crystal & symmetry & case & functional & density of electronic states g(E) within roughly 0.2 eV on either side of the Fermi level [states/eV per atom] \\
\hline
SnSi$_3$C & Imm2 & (010) face, film thickness 7.5 Å & HSE06 & 0.116 \\